| Formula | Space group | System | Method | Mean density of states in a window of roughly ±0.2 eV centred on EF [states/eV per atom] |
|---|---|---|---|---|
| cubic IrGe | P213 | using the CoGe cell parameters | DFT-HSE06 | 0.062 |